First-principles data

Within r²SCAN, an In atom (bonded to 5 O; 3.88 Å from the defect) at an O vacancy holding one H (charge -1; as H on metal; the missing O was bonded to 2 In and 2 Ga; nearest metals Ga at 1.6 Å, In at 2.1 Å, Ga at 2.2 Å, In at 2.8 Å and Zn at 3.4 Å) in amorphous In-Ga-Zn-O (In:Ga:Zn = 3:2:1) (remark: such values missed their lab check, which had only other elements; a learned potential made the glass; it may ionize in a larger cell; metals trap two of the electrons, and in HSE06 such forms are almost never as stable as charge +1) is found to have a ¹¹⁵In C_Q of 159 MHz and a quadrupolar asymmetry of 0.38. Within r²SCAN+rVV10, 4-layer GaS with AbbA CaaC AbbA BaaB stacking (stacking notation starts at the bottom, capitals mark anions) (remark: not checked against measurements) is found to have an electrostatic potential offset of layer 2 relative to layer 1 (averaged over each layer's atoms, layers labelled from the bottom) of 16.9 mV, a transferred electron density Δn from layer 1 (lower) to layer 2 (upper) of -0.55 ×10¹² cm⁻², an electrostatic potential offset of layer 3 relative to layer 2 (averaged over each layer's atoms, layers labelled from the bottom) of -10.6 mV, a transferred electron density Δn from layer 2 (lower) to layer 3 (upper) of 0.53 ×10¹² cm⁻², an electrostatic potential offset of layer 4 relative to layer 3 (averaged over each layer's atoms, layers labelled from the bottom) of -6.1 mV and a transferred electron density Δn from layer 3 (lower) to layer 4 (upper) of 0.02 ×10¹² cm⁻². Within HSE06-D3(BJ)//r²SCAN+rVV10, the etch step (*Si)3SiI + I2(g) → (*Si)2SiI2 + *SiI (I2 breaking the Si-Si back bond) on Si(111), with one H on each top Si atom (1.15 nm² cell) (remark: not checked against measurements) is found to have an energy of adsorption before reaction (negative = favourable) of -0.49 eV. Within r²SCAN+rVV10, Re/1T-HfSe2 monolayer with one upper-face Se monovacancy (one Re atom, no substrate) (landing site for approach from below) (remark: this method missed its lab check) is found to have a vertical displacement from the sheet midplane, upward positive of -1.52 Å. the reaction CH2NH2* → CH2NH* + H* on Pt(111) was studied in r²SCAN+rVV10//rev-vdW-DF2 (remark: not checked against measurements), where its reaction energy E_rxn, non-interacting separate adsorbates equals 0.26 eV. The etch reaction MnCl2(s) + 2 SMe2(g) → MnCl2(SMe2)2(g) of MnCl2 (bulk) [R-3m] was studied in RPBE//r²SCAN+rVV10 (remark: only r2SCAN+rVV10 has a lab check's verdict), where its overall reaction energy, normalised to the number of atoms removed equals -0.20 eV. Within HSE, S replacing Si in zincblende SiGe (an ordered alloy, charge +1, spin 1/2, about Td symmetry, nucleus: Ge with 4 Si at 2.40 to 2.41 Å, 3.83 Å from the atom with the most spin, mean of 12 alike) is found to have a local spin population from Voronoi analysis of 0.009 electrons, an integrated s spin density inside the atomic PAW sphere of 0.002 electrons, a p-projected spin magnetization within the atom's PAW sphere of 0.002 electrons and an integrated d spin density inside the atomic PAW sphere of 0.001 electrons. Within BEEF-vdW on rev-vdW-DF2 geometries, an ordered monolayer of the alkyne C12H5F17 (R-C≡CH → RCC* + ½ H2, R = 1H,1H,2H,2H-perfluorodecyl) on bare Al(111) substrate (1-molecule cell, 2.9 molecules/nm²) (remark: this kind of calculation missed its lab check; such changes were mostly too negative; a thicker slab binds a little more weakly) is found to have a WF shift vs. uncoated substrate of 0.43 eV.